Calculated properties

When a film of hexagonal Co(0001) on orthorhombic SrZnO₂(001) is calculated with r²SCAN+rVV10 (remark: this method failed a lab check: work of separation), the ideal work of separation is 1.63 J/m2.
We ran r²SCAN+rVV10 on Sr-terminated SrHfO₃(101) covered by Cd(0001) (remark: this method failed a lab check: a work of adhesion's change between two substrates) and found that its ideal work of separation is 0.690 J/m2, its adhesion energy W_ad (capped at twice the metal's surface energy) is 0.689 J/m2 and its θ_c is 60.1 °.